DFT results

## diamond cubic silicon, interstitial Ti, charge +1, spin 3/2, about Td symmetry, nucleus: Si with 4 Si at 2.35 to 2.36 Å, 5.95 Å from the atom with the most spin, mean of 12 alike
r2SCAN on HSE06 geometries results
remark: the isotropic part lacks core polarization
²⁹Si isotropic hf coupling (Axx + Ayy + Azz)/3: -2.94 MHz
²⁹Si anisotropic HFCC A_aniso (A∥ = A_iso + 2A_aniso): -0.22 MHz